Calculated properties

Ti(0001) bonded to Li₂SiO₃(100)
functional: r²SCAN+rVV10 with HSE06 band edges
n-SBH: 1.72 eV

Tl(0001) bonded to YF₃(010)
functional: r²SCAN+rVV10 with HSE06 band edges
n-SBH: 3.08 eV

P63mc MoN(11-20) on Pnna SnWO4(010)
functional: r²SCAN+rVV10 with HSE06 band edges
remark: this method failed a lab check: a barrier's change between two metals on one substrate
n-SBH: -0.03 eV
p-SBH: 1.81 eV

Si(001)–Ti₅Si₃ interface, with segregated Ge
functional: r²SCAN with HSE06 band edges
remark: this method failed its lab check
n-SBH: 0.28 eV
p-SBH: 0.84 eV

tetragonal TaO₂(100) on top of hexagonal Sr₃GaN₃(0001)
functional: r²SCAN+rVV10 with HSE06 band edges
remark: this method failed a lab check: a barrier's change between two metals on one substrate
n-SBH: -0.33 eV
p-SBH: 1.75 eV

Ge(001)–Ti₂AlN interface
functional: r²SCAN with HSE06 band edges
remark: this method failed its lab check
n-SBH: 0.48 eV
p-SBH: 0.17 eV

Ti2Ga on α-Ga2O3(0001)
functional: r²SCAN with HSE06 band edges
remark: this method failed its lab check
n-SBH: 0.07 eV
p-SBH: 4.55 eV

H-terminated diamond(001)–TiGa₃ interface
functional: r²SCAN with HSE06 band edges
remark: this method failed its lab check
n-SBH: 4.89 eV
p-SBH: 0.41 eV

4H-SiC(0001)–VSi₂ interface
functional: r²SCAN with HSE06 band edges
remark: this method failed its lab check
n-SBH: 1.40 eV
p-SBH: 1.73 eV

MgAg on SiGe(110)
functional: r²SCAN with HSE06 band edges
remark: this method failed its lab check
n-SBH: 0.71 eV
p-SBH: 0.33 eV

P21/c Pd7Se2(001) on C2/m Al2O3(100)
functional: r²SCAN+rVV10 with HSE06 band edges
remark: this method failed a lab check: a barrier's change between two metals on one substrate
n-SBH: 2.91 eV
p-SBH: 3.73 eV

β-Ga₂O₃(010)–Ti₂Pd interface
functional: r²SCAN with HSE06 band edges
remark: this method failed its lab check
n-SBH: 0.15 eV
p-SBH: 4.03 eV

ML MoTe₂ channel with an a-Al₂O₃ dielectric
functional: r²SCAN with hybrid band edges
remark: a learned potential made the glass; this method failed its lab check
conduction band offset (Al₂O₃ relative to MoTe₂): 1.482 eV
valence band offset (barrier for holes): 4.395 eV

monoclinic NbSb₂(10-1) on top of tetragonal SrCu₂O₂(100)
functional: r²SCAN+rVV10 with HSE06 band edges
remark: this method failed a lab check: a barrier's change between two metals on one substrate
n-SBH: 2.15 eV
p-SBH: 0.95 eV

BAs(001)–HfSi interface
functional: r²SCAN with HSE06 band edges
remark: this method failed a lab check: a barrier's change between two contacts on one III–V crystal; this method failed a lab check: a barrier's change between two nitrides or other such compounds on Si or Ge
n-SBH: 1.18 eV
p-SBH: 0.59 eV

YAu on 4H-SiC(000-1)
functional: r²SCAN with HSE06 band edges
remark: this method failed its lab check
n-SBH: 1.69 eV
p-SBH: 1.45 eV

4H-SiC channel with an a-Hf₀.₇Ga₀.₃O₁.₃₅N₀.₃₄ dielectric
functional: r²SCAN with hybrid band edges
remark: a learned potential made the glass; this method failed a lab check: barrier for electrons
conduction band offset (Hf₀.₇Ga₀.₃O₁.₃₅N₀.₃₄ relative to 4H-SiC): 0.26 eV

Si(001)–LaH₂ interface
functional: r²SCAN with HSE06 band edges
remark: this method failed its lab check
n-SBH: 0.14 eV
p-SBH: 0.97 eV

TiRu on β-Ga2O3(010)
functional: r²SCAN with HSE06 band edges
remark: this method failed its lab check
n-SBH: 0.07 eV
p-SBH: 4.12 eV

3C-SiC(110)–CaAg interface
functional: r²SCAN with HSE06 band edges
remark: this method failed its lab check
n-SBH: 0.96 eV
p-SBH: 1.26 eV

hexagonal TiB₂(10-11) on top of cubic TiCoSb(110)
functional: r²SCAN+rVV10 with HSE06 band edges
remark: this method failed a lab check: a barrier's change between two metals on one substrate
n-SBH: 0.66 eV
p-SBH: 0.74 eV

CdZnTe₂(001)–IrGa interface
functional: r²SCAN with HSE06 band edges
remark: this method failed its lab check
n-SBH: 0.51 eV
p-SBH: 0.97 eV

AuIn₂(111)/ML PtSe₂ contact
functional: r²SCAN+rVV10 with HSE06 band edges
remark: this method failed a lab check: a barrier's change between two contacts, against spectra
n-SBH: 0.788 eV
p-SBH: 0.953 eV

AuAl₂(111)/ML MoSSe (Se side down) contact
functional: r²SCAN+rVV10 with HSE06 band edges
remark: this method failed a lab check: a barrier's change between two contacts, against spectra
n-SBH: 0.747 eV
p-SBH: 1.201 eV